## praseodymium oxyselenide (Pr2O2Se) in P-3m1
r²SCAN results
effective LO phonon energy ħω_LO: 49 meV

## CdAlSbSe in R3m, hole transport
r2SCAN+SOC results
remark: The undoped crystal's own electrons and holes change the coefficient by 10 μV/K or more up to 10¹⁸ per cm³ at 900 K, and the second set's often at heavier doping and lower temperature too. Those values hang on the gap, and on giving electrons and holes the same relaxation time. r2SCAN usually makes a gap too narrow. HSE06 gives these bands a gap of 1.06 eV
absolute Seebeck coefficient S(T = 900 K) at doping level N = 1e+18 cm⁻³: 472 uV/K
absolute Seebeck coefficient S(T = 900 K) at doping level N = 1e+19 cm⁻³: 362 uV/K
absolute Seebeck coefficient S(T = 900 K) at doping level N = 1e+20 cm⁻³: 190 uV/K
absolute Seebeck coefficient S(T = 900 K) at doping level N = 1e+21 cm⁻³: 80 uV/K